* Y2O3 (space group R-3c), (0001) surface, 10.1 Å film: HSE06@PBE calculated smallest direct gap 3.949 eV [observed: bulk Y2O3 (cubic, Ia-3): band gap = 5.6 eV]